Simulation summary

## ordered In0.6Ga0.4As in R3m, (0001)-plane biaxial strain: -1.5%
GGA-PBEsol results
energy relative to the unstrained cell: 4.617 meV/atom
mean in-plane stress, positive in tension: -1.939 GPa